compound & case & method & remark & result \\
\hline
shorted VN/PbTiO3/VN ferroelectric capacitor (tetragonal P4mm film, all layers (001)-oriented) & 17 cation planes thick, ending in PbO, rock-salt VN strained to fit the film, abrupt single-domain model, planes counted from the interface that the polarization points away from & r2SCAN+rVV10 & not checked against measurements; the electrode is strained by up to 5.3% & density of states at the Fermi level in cation plane 13 0.0028 per eV per cation; density of states at the Fermi level in cation plane 14 0.24 per eV per cation; density of states at the Fermi level in cation plane 15 0.018 per eV per cation; density of states at the Fermi level in cation plane 16 0.49 per eV per cation; density of states at the Fermi level in cation plane 17 0.37 per eV per cation \\
tetragonal (P4mm) PbTiO3(001) sandwiched between short-circuited Pt(001) electrodes & 16 cation planes thick, ending in TiO2 below and PbO above, fcc Pt strained to fit the film, abrupt single-domain model, polarized away from the top interface, planes counted from the interface that the polarization points away from & r2SCAN+rVV10 & not checked against measurements & density of states at the Fermi level in cation plane 13 0.00044 per eV per cation; density of states at the Fermi level in cation plane 14 0.017 per eV per cation; density of states at the Fermi level in cation plane 15 0.027 per eV per cation; density of states at the Fermi level in cation plane 16 0.13 per eV per cation \\